When hexagonal indium(III) nitride is calculated with AM05, the calculated gap between filled and empty levels is 0.000 eV.
Experimentally, MnTe (hexagonal, P63/mmc) has a density of 6 g/cm³ (298 K). When MnTe (manganese(II) telluride) in Fm-3m is calculated with DFT-PBEsol (remark: not the ground state), the lattice constant a is 5.578 Å, the density is 6.986 g/cm³, the mean distance to the nearest neighbour is 2.789 Å and the shortest distance between two atoms is 2.789 Å.
When cadmium substituting for gallium (Cd_{Ga}) in GaAlAsSb in Pmm2 (1 in 8) is calculated with DFT-PBEsol (remark: doubtful: it includes the strain energy of another functional's geometry), the substitution energy is 0.74 eV.
We ran DFT-PBEsol on In2GaP3 in Cm (remark: doubtful: it relaxed to a cell whose proportions differ from the given one's by over 8%) and found that its hole mass (harmonic mean over directions) is 0.151 m_e.
We ran DFT (r2SCAN) on Cd2SeTe in P4/nmm and found that its volume is 25.7 Å³ per atom.
Experiment gives Sn3N4 (γ, spinel, Fd-3m) a density of 7.42 g/cm³. When beta-tin(IV) nitride in P63/m is calculated with DFT-PBE, the lattice constant a is 8.917 Å, the lattice constant c is 3.463 Å, the density is 5.740 g/cm³, the mean distance to the nearest neighbour is 2.047 Å and the shortest distance between two atoms is 2.043 Å.
We ran DFT-PBE on a (110)-oriented surface of TiSi (titanium monosilicide) in Fm-3m (9.0 Å film) and found that its density of states within about 0.2 eV of the Fermi level is 0.695 states/eV per atom.
We ran revPBE on the (010) surface of BaAl2Si2 in Pnma (8.5 Å film) and found that its calculated band gap is 0.47 eV.
We ran SCAN on α-cristobalite germanium oxide(001) surface in P41212 (7.2 Å film) and found that its electron affinity is 5.61 eV.
We ran HSE06@PBE on the (100) surface of Pb5S4Se in C2/m (18.5 Å film) and found that its ionization potential is 5.00 eV.
When orthorhombic lanthanum orthotantalate(010) surface (7.5 Å film) is calculated with DFT-PBE, the calculated smallest direct gap is 3.315 eV.
We ran DFT (r2SCAN) on the (100) surface of RuIr in C2/m (13.2 Å film) and found that its density of states within about 0.2 eV of the Fermi level is 1.010 states/eV per atom.